First-principles data

1. Ta₃NbOs₂ (space group Cmmm): r2SCAN meta-GGA electric field gradient (EFG) Vzz at niobium nuclei -9.45 ×10²¹ V/m², EFG asymmetry parameter η at the Nb site 0.08, magnitude of the Nb quadrupole coupling constant 73.1 MHz, highest nuclear quadrupole resonance frequency of niobium 12.2 MHz
2. Nb3SiTe6 (space group Pnma): r2SCAN+rVV10 spontaneous magnetization 0.017 T, Fermi-level spin polarization -8 %
3. ScNi2Sn3 (space group I4/mmm): r2SCAN meta-GGA Sc 3d orbital occupancy per atom 1.8, DOS-weighted average of E − EF over occupied Sc 3d states -1.73 eV, Ni 3d orbital occupancy per atom 9.0, DOS-weighted average of E − EF over occupied Ni 3d states -2.01 eV, Sn 5s orbital occupancy per atom 1.4, DOS-weighted average of E − EF over occupied Sn 5s states -7.86 eV
4. Sc₃PtAu₂In₃ (space group P6̄2m): r2SCAN meta-GGA shear elastic modulus 46.2 GPa, elastic modulus 121 GPa, Poisson's ratio ν 0.31, crystallographic density Dx 9.83 g/cm3, bulk modulus (K) 103 GPa, universal anisotropy 1.3